Simulation summary

Within optB88-vdW//r²SCAN+rVV10, the reaction HfCp(NMe2)3 → Hf(C5H5)(NMe2)2* + NMe2* (HfCp(NMe2)3 = (cyclopentadienyl)tris(dimethylamido)hafnium) at a full inhibitor layer of bis(dimethylamino)dimethylsilane (bound by SiMe2(NMe2)2 → SiC6H17N2* + ½ H2; 1.9 per nm²) on bare Ru(0001) surface (1.57 nm² cell) (remark: not checked against measurements; a product has no bond to the surface, and might desorb; the inhibitors move aside, over an unknown barrier) is found to have a ΔE_rxn (separated reactants → adsorbed products) of 0.70 eV.
The reaction Mo(MeCp)(CO)2(NO) → O* + C8H7MoNO2* (Mo(MeCp)(CO)2(NO) = dicarbonyl(methylcyclopentadienyl)(nitrosyl)molybdenum) on bare W(110) (1.13 nm² cell) was studied in RPBE//r²SCAN+rVV10 (remark: not checked against measurements), where its ΔE_rxn (separated reactants → adsorbed products) equals -7.35 eV.
Within optB88-vdW//rev-vdW-DF2, scission of surface-bound SiBr2CH3 into surface-bound CH3 and SiBr2 on Mo(110) (remark: not checked against measurements) is found to have a ΔE_rxn (species adsorbed separately) of -1.28 eV.
the CH3CCH* → CH3CC* + H* step on the Ni-terminated δ-Ni2Si(100) slab (axes b < a < c) was studied in rev-vdW-DF2 (remark: not checked against measurements), where its ΔE_rxn (species adsorbed separately) equals 0.43 eV.
the decomposition of surface-bound CH3N(CH2)NH2 to surface-bound CH3N(CH)NH2 and hydrogen adatom on Ni(111) was studied in RPBE//rev-vdW-DF2 (remark: not checked against measurements), where its ΔE_rxn (species adsorbed separately) equals -0.24 eV.
the reaction Rh(cod)(Cp)* + O* → Rh(cyclo[CCH2CH2CHCHCH2CH2CH])(Cp)* + OH* on Rh(211) (cod: 1,5-cyclooctadiene) was studied in RPBE//rev-vdW-DF2 (remark: this method puts whole depositions too far uphill), where its ΔE_rxn (species adsorbed separately) equals -1.94 eV.
the dissociation of SiI2OC(CH3)(CHC(CH3)(O))* into acac* and SiI2* on Ru/Si-terminated RuSi(110) (CsCl structure) (acac: acetylacetonate) was studied in RPBE//rev-vdW-DF2 (remark: not checked against measurements), where its ΔE_rxn (species adsorbed separately) equals 0.86 eV.
Within optB88-vdW//rev-vdW-DF2, C2H2* dissociation to CHC* + H* on Si-terminated RhSi(011), a MnP-type structure indexed with b < a < c (remark: not checked against measurements) is found to have a ΔE_rxn (species adsorbed separately) of 0.74 eV.
Al(CH3CH(CH2)CH3)F2* → AlF2* + CH3CH(CH2)CH3* on RhAl(110) (mixed Al/Rh termination) was studied in RPBE//rev-vdW-DF2 (remark: this method puts whole depositions too far uphill), where its ΔE_rxn (species adsorbed separately) equals 0.22 eV.
Within RPBE//rev-vdW-DF2, the reaction Hf(NH3)Cl4* → Hf(NH2)Cl4* + H* on Hf/N-terminated HfN(100) (remark: this method puts whole depositions too far uphill; the program warned about an electronic state) is found to have a ΔE_rxn (species adsorbed separately) of -0.68 eV.
Within rev-vdW-DF2//r²SCAN+rVV10, the reaction MoOF4 → MoOF4* (between the inhibitors) at a full inhibitor layer of butanethiol (bound by BuSH → C4H9S* + ½ H2; 5.6 per nm²), less one molecule per cell, on bare TiN(100) (1.78 nm² cell) (remark: not checked against measurements; other bonds change too; the reference layer relaxed to a lower form) is found to have a ΔE_rxn (separated reactants → adsorbed products) of -1.30 eV.
Within optB88-vdW//rev-vdW-DF2, the reaction Ir(CH3NC(CH3)NCH2)* → Ir* + CH3NC(CH3)NCH2* on Al/Ir-terminated IrAl(110) (remark: this method puts whole depositions too far uphill) is found to have a ΔE_rxn (species adsorbed separately) of -0.03 eV.
Within RPBE//rev-vdW-DF2, the reaction CHCHCHC* → CCHCHC* + H* on Al-terminated θ-CuAl2(001) (remark: not checked against measurements) is found to have a ΔE_rxn (species adsorbed separately) of 0.46 eV.
the reaction SiH2Cl2* → SiH2Cl* + Cl* on Si-terminated CoSi2(111) precovered with 6.3 CH2CHCH2 per nm² (1.12 nm² cell) was studied in optB88-vdW//rev-vdW-DF2 (remark: not checked against measurements; the surface itself rearranges; the layer rearranges into a higher form than its reference, and a lower one may exist; the search may have missed a lower arrangement of the layer), where its ΔE_rxn (species adsorbed separately) equals 0.57 eV.
the decomposition of surface-bound CF3C(O)CC(O)O to surface-bound CF2C(O)CC(O)O and fluorine adatom on Cu(111) was studied in RPBE//rev-vdW-DF2 (remark: not checked against measurements), where its ΔE_rxn (species adsorbed separately) equals 0.80 eV.
Within optB88-vdW//r²SCAN+rVV10, the reaction Ti(NMe2)4 → C8H23N4Ti* + H* (by C-H scission; Ti(NMe2)4 = tetrakis(dimethylamido)titanium) on bare Co(0001) surface (0.84 nm² cell) (remark: not checked against measurements) is found to have a ΔE_rxn (separated reactants → adsorbed products) of -1.99 eV.
Within r²SCAN+rVV10//rev-vdW-DF2, the decomposition of surface-bound Ir(CH2CHCH2) to surface-bound Ir(CH2CCH2) and hydrogen adatom on Ir(111) (remark: this method puts whole depositions too far uphill) is found to have a ΔE_rxn (species adsorbed separately) of 0.31 eV.
CH3CH2CH2* → CH3CH2CH* + H* on the Al-terminated Al3Ta(110) surface was studied in RPBE//rev-vdW-DF2 (remark: not checked against measurements), where its ΔE_rxn (species adsorbed separately) equals 0.69 eV.
CH3C(CH3)NCHCH(ads) → CH3CCH3(ads) + CHCHN(ads) on NiSi2(111) with Si termination was studied in RPBE//rev-vdW-DF2 (remark: not checked against measurements), where its ΔE_rxn (species adsorbed separately) equals 0.18 eV.
Within optB88-vdW//r²SCAN+rVV10, the reaction [C6H6N]* + MoOF4 → F* + [C6H6N]MoOF3 at a full inhibitor layer of aniline (bound by aniline + OH* → C6H6N* + H2O; 4.5 per nm²) on amorphous Al2O3 surface with an OH density of 7.2 nm⁻² (1.11 nm² cell) (remark: not checked against measurements; in the adsorbed product the ligand only bridges to the surface; one patch of a glass that a learned potential made; the slab has a lower form) is found to have a ΔE_rxn (separated reactants → adsorbed products) of -0.54 eV.
The etch step (*N)SiF3 + *Si-F → *N-*Si + SiF4(g), where the two that stay were already bonded before the step (SiF4 leaving, with a neighbour's F; once the site has reacted with 2 HF) on F/NH-terminated β-Si3N4(0001) (6.0 F/nm², 6.0 NH/nm²) (1.50 nm² cell) was studied in rev-vdW-DF2//r²SCAN+rVV10 (remark: r2SCAN+rVV10 missed its lab check on desorption), where its energy change of reaction through to fully separated products equals 2.78 eV.
Within optB88-vdW//rev-vdW-DF2, SiBr2I2* → SiBrI2* + Br* on the Si-terminated TaSi2(10-12) surface (remark: not checked against measurements) is found to have a ΔE_rxn (species adsorbed separately) of -1.45 eV.
The reaction [C11H19O2]* + HfCp(NMe2)3 → NMe2* + [C11H19O2]Hf(C5H5)(NMe2)2* (HfCp(NMe2)3 = (cyclopentadienyl)tris(dimethylamido)hafnium) at a full inhibitor layer of 2,2,6,6-tetramethyl-3,5-heptanedione (enol) (bound by Hthd + OH* → C11H19O2* + H2O; 1.7 per nm²), less one molecule per cell, on amorphous HfO2 surface with an OH density of 6.7 nm⁻² (1.19 nm² cell) was studied in r²SCAN+rVV10 (remark: not checked against measurements; a product has no bond to the surface, and might desorb; one patch of a glass that a learned potential made), where its ΔE_rxn (separated reactants → adsorbed products) equals -0.47 eV.
Within r²SCAN on r²SCAN+rVV10 geometries, the reaction Si-CH3 + HF → Si-F + CH4 of one molecule with one Si-CH3 bond in porous low-k organosilicate glass (SiCOH) with two methyl groups per three Si atoms (simulated as Si27C18O45H54) (at one 1.84 Å bond picked for a low transition state, with the attacked Si bonded to O at 1.62, O at 1.62, O at 1.63 and C at 1.84 Å, and the leaving C to H at 1.09, H at 1.09, H at 1.10 and Si at 1.84 Å at angles of 110°, 111° and 111° to the bond) (remark: the same calculation in r2SCAN+rVV10 missed its lab check on reaction energies; the glass is a bond-switching model) is found to have a reaction energy (relative to the gas-phase molecule and pristine glass, by-product in the gas phase, negative if exothermic) of -1.71 eV.